Simulation summary

Q: What does r2SCAN+rVV10 give for adsorbed MeCpPtMe3 on an adsorbate-free Ru(0001) surface (molecular adsorbate, areal density 0.99 nm⁻²) (remark: this method missed its lab check; partly dissociated, with a bond stretched by over 18%; at best metastable, as a reacted form is lower in r2SCAN+rVV10)?
A: The adsorption energy (negative if bound) is -2.68 eV.

Q: What does rev-vdW-DF2//r2SCAN+rVV10 give for CO adsorbed on bare anatase TiO2(001) (coverage 0.78 per nm², intact) (remark: the real surface's reconstruction is left out; the surface is metastable, as it has a lower form; a bond of the surface opens)?
A: The adsorption energy (negative if bound) is -1.32 eV.

Task: estimate the optB88-vdW//rev-vdW-DF2 result for Ir(hfac)(CO)2 adsorbed on Ir(211) precovered with 7.7 CO per nm² (1.82 nm² cell, hfac: hexafluoroacetylacetonate) (remark: the same calculation in rev-vdW-DF2 missed its lab check on clean surfaces; it may split as it lands).
Answer: adsorption energy (negative if bound) -1.42 eV

Task: estimate the ωB97M-V//r2SCAN+rVV10 result for MeSH adsorbed on Si(111), with one H on each top Si atom (molecular adsorbate, areal density 0.87 nm⁻²) (remark: not checked against measurements).
Answer: adsorption energy (negative if bound) -0.24 eV